{"compound": "Rh2Ge3Te3", "space_group": "Cc", "method": "r²SCAN+rVV10", "average volume per atom [Å³ per atom]": 22.1}
{"compound": "Tl2ZrO3", "space_group": "Cmcm", "method": "HSEsol", "average volume per atom [Å³ per atom]": 18.3}